- Ag5Al6 in C2/m, germanium on the aluminum site (Ge_Al) (next to 2 Ag and 10 Al), 1 out of 18: HSE06 hybrid DFT (remark: doubtful: it includes the strain energy of another functional's geometry) substitution energy E_sub 0.45 eV
- Ag2CuAsS4 in I-4, gold on the silver site (Au_Ag) (site 1 of 2), 1 out of 8: r2SCAN+rVV10 substitution energy E_sub 0.68 eV
- M-type YTaO4, ruthenium on the tantalum site (Ru_Ta), 1 out of 4: DFT-LDA (remark: doubtful: it includes the strain energy of another functional's geometry) substitution energy E_sub 8.18 eV
- Sc4RuCu2Ga in R-3m, tin on the gallium site (Sn_Ga), 1 out of 4: r2SCAN meta-GGA substitution energy E_sub 0.10 eV
- K2NaZnF6 in I4/m, cadmium on the zinc site (Cd_Zn), 1 out of 4: PET-OMat-S (machine-learned potential) substitution energy E_sub 0.95 eV
- Mg2InBi in Pmmn, mercury on the indium site (Hg_In), 1 out of 8: r2SCAN+SOC (remark: doubtful: it includes the strain energy of another functional's geometry) substitution energy E_sub -0.32 eV
- Nb5Si2P in Fmmm, germanium on the silicon site (Ge_Si), 1 out of 8: HSE06 hybrid DFT substitution energy E_sub 0.69 eV
- AgGaTe2 in I-42d, phosphorus on the gallium site (P_Ga), 1 out of 8: GGA-PBEsol substitution energy E_sub 2.16 eV
- BaV3O8 in P2_1/m, manganese on the vanadium site (Mn_V) (site 1 of 3), 1 out of 12: GGA-PBEsol substitution energy E_sub 3.73 eV
- Sn5Ge5Si2 in P3m1, antimony on the germanium site (Sb_Ge) (site 1 of 5), 1 out of 15: r2SCAN+D3(BJ)-ATM (remark: doubtful: it includes the strain energy of another functional's geometry) substitution energy E_sub 0.60 eV
- Mg5ZnIn2 in C2/m, lead on the indium site (Pb_In), 1 out of 8: SCAN+rVV10 (remark: doubtful: it includes the strain energy of another functional's geometry) substitution energy E_sub 0.22 eV
- HfTaN2 in P-3m1, titanium on the hafnium site (Ti_Hf), 1 out of 9: r2SCAN+SOC (remark: doubtful: it includes the strain energy of another functional's geometry) substitution energy E_sub -0.45 eV
- TiGeO4 in P2_12_12, gallium on the germanium site (Ga_Ge), 1 out of 8: r2SCAN meta-GGA substitution energy E_sub 1.34 eV
- ZrTi4N2 in R-3m, tungsten on the titanium site (W_Ti) (site 2 of 2), 1 out of 16: GGA-PBEsol substitution energy E_sub 1.62 eV
- rhombohedral BaCN2, boron on the carbon site (B_C), 1 out of 12: HSE06 hybrid DFT substitution energy E_sub 1.16 eV
- wolframite-type MgWO4, indium on the magnesium site (In_Mg), 1 out of 4: HSE06 hybrid DFT (remark: doubtful: it includes the strain energy of another functional's geometry) substitution energy E_sub 4.41 eV
- Nb2MoSe2Te4 in P3m1, antimony on the tellurium site (Sb_Te) (site 3 of 4), 1 out of 16: r2SCAN+rVV10 substitution energy E_sub 1.00 eV
- CaBiS2Br in C2/m, Cl substituting for S (4-fold site), 1 in 12: HSE06 hybrid DFT substitution energy E_sub 0.19 eV
- Sr2MnTe2F2 in P-4m2, Cr substituting for Mn, 1 in 4: vdW-DF2 (remark: doubtful: it includes the strain energy of another functional's geometry) substitution energy E_sub 0.77 eV
- Nb3WSi2C6 in P3m1, aluminum on the silicon site (Al_Si) (site 1 of 2), 1 out of 6: PET-MAD-S 1.6 (machine-learned potential) substitution energy E_sub -0.39 eV
- Fe3Ge in Fm-3m, molybdenum on the iron site (Mo_Fe) (next to 4 Fe and 4 Ge), 1 out of 24: GGA-PBEsol substitution energy E_sub 0.72 eV
- laitakarite (Bi4Se3) in R-3m, Be substituting for Bi (3-fold site), 1 in 16: r2SCAN+D3(BJ) substitution energy E_sub 2.08 eV
- Ga3AlN4 in R3m, arsenic on the nitrogen site (As_N) (site 4 of 4), 1 out of 16: r2SCAN meta-GGA substitution energy E_sub 4.73 eV
- Ta2Nb2MoP5 in P-6m2, lead on the tantalum site (Pb_Ta), 1 out of 6: HSE06 hybrid DFT (remark: doubtful: it includes the strain energy of another functional's geometry) substitution energy E_sub 6.00 eV